Computed values

[DFT (r2SCAN)] Li2TaSbO6 in R3: mean electron mass = 0.74 m_e
[r²SCAN+U] Rb2NaFeO3 in Cmme: mean electron mass = 1.10 m_e
[r²SCAN+rVV10] orthorhombic La2Te2S in Ibam, no. 72: mean electron mass = 0.44 m_e
[r²SCAN+rVV10] C5H5NO5S in P212121: mean electron mass = 7.80 m_e
[r²SCAN+U] monoclinic CaW2O6 in C2/m, no. 12: mean electron mass = 3.60 m_e
[r²SCAN+rVV10] orthorhombic Rb4OBrCl in Cmcm, no. 63: mean electron mass = 0.44 m_e
[DFT (r2SCAN)] SrRh2O4 in Pmmn: mean electron mass = 1.10 m_e
[r²SCAN+rVV10] orthorhombic BaCeCuSe2S in Cmcm, no. 63: mean electron mass = 0.61 m_e
[DFT (r2SCAN)] monoclinic Ba3Sc2(PO4)4 in P21/c, no. 14: mean electron mass = 17.00 m_e
[DFT (r2SCAN)] orthorhombic calcium zirconium oxide in Cmcm, no. 63: mean electron mass = 0.69 m_e
[r²SCAN+rVV10] triclinic C15H18ClNO in P-1, no. 2: mean electron mass = 4.60 m_e
[r²SCAN+rVV10] Cs2Nd2PaSe6 in C2/m: mean electron mass = 1.30 m_e
[DFT (r2SCAN)] triclinic Cs2As2O5 in P1, no. 1: mean electron mass = 1.10 m_e
[DFT (r2SCAN)] tetragonal praseodymium oxytelluride in I4/mmm, no. 139: mean electron mass = 3.20 m_e
[r²SCAN+U] tetragonal manganese difluoride in P42/nmc, no. 137: mean electron mass = 0.50 m_e
[r²SCAN+rVV10] Cs3Ho2TmSe6 in C2/m: mean electron mass = 0.45 m_e